Simulation summary

Q: What does r2SCAN+U+rVV10 shifted to the HSE06 gap give for monoclinic Cl₈Mn₂Pd (C2/m, no. 12)?
A: The refractive index (589 nm, 39° from c) is 3.22, the RI at 589 nm (vibration direction 48° from a) is 2.50 and the real part of the refractive index for E ∥ b at 589 nm is 1.98.

Q: What does r2SCAN+U shifted to the HSE06 gap give for monoclinic Co₃FeLi₃O₈ (C2/m, no. 12)?
A: The RI (λ = 589 nm, ⊥ ab plane) is 2.22, the RI at 589 nm (vibration direction 3° from a) is 2.58 and the refractive index n at 3° from [010] (λ = 589 nm) is 2.63.

Q: What does r2SCAN+U shifted to the HSE06 gap give for monoclinic In₂NiO₈Pu (C2/m, no. 12)?
A: The RI at 589 nm (vibration direction 13° from a) is 2.36, the refractive index (589 nm, 18° from c) is 2.73 and the real part of the refractive index for E ∥ b at 589 nm is 3.29.

Q: What does r2SCAN+U+rVV10 shifted to the HSE06 gap give for monoclinic Br₂Mn₂O₃Te (P2₁/m, no. 11)?
A: The real part of the refractive index for E ∥ b at 589 nm is 2.05, the refractive index (589 nm, 8° from c) is 2.07 and the refractive index at 589 nm nearly parallel to a* is 2.27.

Task: estimate the r2SCAN+rVV10 shifted to the HSE06 gap result for monoclinic RaRbS₄V (P2₁/m, no. 11).
Answer: refractive index (589 nm, 32° from c) 2.37, RI at 589 nm (vibration direction 13° from a) 2.52 and real part of the refractive index for E ∥ b at 589 nm 2.54

Task: estimate the r2SCAN shifted to the HSE06 gap result for triclinic KNaO₆ (P1̄, no. 2).
Answer: refractive index (589 nm, 8° from c) 0.45, refractive index n at 54° from [010] (λ = 589 nm) 1.06 and refractive index n at 36° from [010] (λ = 589 nm) 2.93

Task: estimate the r2SCAN+rVV10 shifted to the HSE06 gap result for Cs2CeS3 (Cmcm).
Answer: refractive index na at 589 nm 2.20, real part of the refractive index for E ∥ b at 589 nm 2.45 and real part of the refractive index for E ∥ c at 589 nm 2.55

Q: What does r2SCAN+rVV10 shifted to the HSE06 gap give for Ca4PI5 (C2/m)?
A: The RI (λ = 589 nm, ⊥ ab plane) is 2.19, the refractive index na at 589 nm is 2.21 and the real part of the refractive index for E ∥ b at 589 nm is 2.22.

Task: estimate the r2SCAN shifted to the HSE06 gap result for monoclinic F₂FrHO₆S₂ (C2/c, no. 15).
Answer: real part of the refractive index for E ∥ b at 589 nm 1.50, refractive index at 589 nm nearly parallel to a* 1.50 and refractive index (589 nm, 6° from c) 1.54

Q: What does r2SCAN+rVV10 shifted to the HSE06 gap give for CsBePaS4 (P21/m)?
A: The RI (λ = 589 nm, ⊥ ab plane) is 2.54, the refractive index na at 589 nm is 3.14 and the real part of the refractive index for E ∥ b at 589 nm is 3.47.

Task: estimate the r2SCAN+rVV10 shifted to the HSE06 gap result for monoclinic Cu₂FrRbTe₂ (Cm, no. 8).
Answer: refractive index (589 nm, 33° from c) 2.23, real part of the refractive index for E ∥ b at 589 nm 2.77 and RI at 589 nm (vibration direction 46° from a) 2.82

Task: estimate the r2SCAN shifted to the HSE06 gap result for monoclinic AgC₂CaO₆ (C2/c, no. 15).
Answer: real part of the refractive index for E ∥ b at 589 nm 1.49, RI at 589 nm (vibration direction 11° from a) 2.28 and refractive index (589 nm, 29° from c) 3.83